Simulation summary

Crystal & Symmetry & Theory & Result \\
\hline
NdSBr & P2$_{1}$/c, No. 14 & r²SCAN+rVV10 & 46 component of the elastic stiffness tensor in Voigt notation 0.3 GPa \\
Yb3Zn11 & Immm & DFT (r2SCAN) & 11 component of the elastic stiffness tensor in Voigt notation 143 GPa; 12 component of the elastic stiffness tensor in Voigt notation 61.4 GPa; 13 component of the elastic stiffness tensor in Voigt notation 26.0 GPa; 22 component of the elastic stiffness tensor in Voigt notation 100 GPa; 23 component of the elastic stiffness tensor in Voigt notation 52.6 GPa; 33 component of the elastic stiffness tensor in Voigt notation 132 GPa \\
CsNi(SCN)3 & P21/c & DFT (r2SCAN) & 11 component of the elastic stiffness tensor in Voigt notation 50.9 GPa; 12 component of the elastic stiffness tensor in Voigt notation 8.3 GPa; 13 component of the elastic stiffness tensor in Voigt notation 9.8 GPa; 22 component of the elastic stiffness tensor in Voigt notation 19.6 GPa; 23 component of the elastic stiffness tensor in Voigt notation 7.8 GPa; 33 component of the elastic stiffness tensor in Voigt notation 36.9 GPa \\
Ni$_{5}$PdP$_{2}$ & Immm, No. 71 & DFT (r2SCAN) & 44 component of the elastic stiffness tensor in Voigt notation 57.0 GPa; 55 component of the elastic stiffness tensor in Voigt notation 87.2 GPa; 66 component of the elastic stiffness tensor in Voigt notation 86.9 GPa \\
V$_{2}$O$_{2}$(AsO$_{4}$) & P2$_{1}$2$_{1}$2$_{1}$, No. 19 & r²SCAN+U & 44 component of the elastic stiffness tensor in Voigt notation 75.3 GPa; 55 component of the elastic stiffness tensor in Voigt notation 75.0 GPa; 66 component of the elastic stiffness tensor in Voigt notation 89.0 GPa \\
Ba$_{3}$Rh$_{2}$Sn$_{4}$ & C2/m, No. 12 & DFT (r2SCAN) & 11 component of the elastic stiffness tensor in Voigt notation 53.3 GPa; 12 component of the elastic stiffness tensor in Voigt notation 42.2 GPa; 13 component of the elastic stiffness tensor in Voigt notation 24.4 GPa; 22 component of the elastic stiffness tensor in Voigt notation 90.0 GPa; 23 component of the elastic stiffness tensor in Voigt notation 22.0 GPa; 33 component of the elastic stiffness tensor in Voigt notation 102 GPa \\
Rh$_{5}$Zn & C2/m, No. 12 & DFT (r2SCAN) & 46 component of the elastic stiffness tensor in Voigt notation -30.2 GPa \\
yavapaiite-type BaSn(PO$_{4}$)$_{2}$ & - & DFT (r2SCAN) & 46 component of the elastic stiffness tensor in Voigt notation -8.6 GPa \\